crystal, symmetry, system, functional, remark, substitution energy E_sub [eV]
C15 TiCo2, Fd-3m, "Ag substituting for Co, 1 in 16", HSE06, -, 1.28
cubic SrCa7, No. 225, "potassium dopant on a strontium site, 1 in every 4 substituted", PBEsol, -, 0.61
monoclinic AgZnGaS3, No. 8, "phosphorus dopant on a sulfur site (next to 1 Ag, 1 Ga and 2 Zn), 1 in every 18 substituted", PBEsol, -, 1.76
rhombohedral Zr2ZnGa3, No. 166, "titanium dopant on a zirconium site, 1 in every 8 substituted", HSE06, -, 0.71
trigonal Y6RuIn2, No. 157, "cadmium dopant on an indium site, 1 in every 6 substituted", PBEsol, -, 0.59
orthorhombic HfPtSi, No. 62, "iridium dopant on a platinum site, 1 in every 8 substituted", r²SCAN, -, 0.05
4H-germanium, -, "substitutional chlorine atom (site 2 of 2), 1 in every 72 substituted", r2SCAN+rVV10, doubtful, 1.73
tetragonal HfZrTi2N4, No. 99, "lead dopant on a titanium site (site 2 of 2), 1 in every 8 substituted", PBEsol, -, 7.65
orthorhombic Ir2Si, No. 62, "zinc dopant on a silicon site, 1 in every 8 substituted", r2SCAN+SOC, doubtful: it includes the strain energy of another functional's geometry, 1.31
Ga4AlP3As2, R3m, "Cd substituting for Ga (site 1 of 4), 1 in 16", r²SCAN, -, 1.48
tetragonal MgPt5Ga, No. 123, "aluminum dopant on a gallium site, 1 in every 4 substituted", AM05, doubtful: it includes the strain energy of another functional's geometry, -0.60
chalcopyrite ZnSiAs2, I-42d, "Pt substituting for Zn, 1 in 10", HSE06, -, 1.01
hexagonal Th5Pb3, No. 193, "yttrium dopant on a thorium site (8-fold site), 1 in every 20 substituted", r2SCAN+SOC, doubtful: it includes the strain energy of another functional's geometry, -0.34
cubic BaMoO3, -, "hafnium dopant on a molybdenum site, 1 in every 8 substituted", PET-MAD-S 1.6 (machine-learned potential), -, -4.60
Sr2Mg4Sn3Ge, C222, "As substituting for Sn (4-fold site), 1 in 9", PBEsol, -, -0.62
rhombohedral SiBiSe3, No. 148, "indium dopant on a silicon site, 1 in every 6 substituted", r2SCAN+D3(BJ), -, 0.70
monoclinic Hf3TiO8, No. 6, "nitrogen dopant on an oxygen site (site 4 of 8), 1 in every 32 substituted", PBEsol, -, 4.89
trigonal GaBPSb, No. 156, "tin dopant on a phosphorus site, 1 in every 9 substituted", r²SCAN, doubtful, 2.23
tetragonal Ag4SSe, No. 99, "zinc dopant on a silver site, 1 in every 16 substituted", BLYP, doubtful: it includes the strain energy of another functional's geometry, 0.56
monoclinic TaNbNi2Al4, No. 8, "tungsten dopant on a tantalum site, 1 in every 4 substituted", SevenNet-l3i5 (machine-learned potential), -, 0.58
triclinic Li4TeO5, No. 2, "magnesium dopant on a lithium site (site 2 of 5), 1 in every 16 substituted", r²SCAN, -, 0.15
cubic TiFeIrGa, No. 216, "ruthenium dopant on an iridium site, 1 in every 8 substituted", SCAN+rVV10, doubtful: it includes the strain energy of another functional's geometry, 0.73
hexagonal Y5Sb3, No. 193, "indium dopant on an antimony site, 1 in every 12 substituted", AM05, doubtful: it includes the strain energy of another functional's geometry, 1.46
monoclinic Sc5ZrN6, No. 12, "oxygen dopant on a nitrogen site (site 2 of 2), 1 in every 18 substituted", HSE06, -, -2.14
cubic Ba2RuInO6, No. 225, "phosphorus dopant on an oxygen site, 1 in every 18 substituted", PBEsol, not the ground state, 5.42
monoclinic MgCd3Zn2Se6, No. 8, "sulfur dopant on a selenium site (site 4 of 6), 1 in every 18 substituted", LDA, doubtful: it includes the strain energy of another functional's geometry, -0.44
monoclinic Sc4Zr, No. 12, "titanium dopant on a scandium site, 1 in every 24 substituted", HSE06, doubtful: it includes the strain energy of another functional's geometry, 0.30
LiTl4F5, I4/m, "S substituting for F (2-fold site), 1 in 15", SevenNet-l3i5 (machine-learned potential), -, 4.56
HfFe4Al8, I4/mmm, "Zn substituting for Al (12-fold site), 1 in 32", r²SCAN, doubtful, 0.56
Hf4S5Se3, P3m1, "Nb substituting for Hf (site 2 of 4), 1 in 12", HSE06+D3(BJ), doubtful: it includes the strain energy of another functional's geometry, 2.56
rhombohedral LiTlPb2O6, No. 146, "indium dopant on a lead site (site 2 of 2), 1 in every 8 substituted", r²SCAN, -, -0.24
orthorhombic MoRu5, No. 38, "niobium dopant on a molybdenum site, 1 in every 6 substituted", r²SCAN, -, -0.21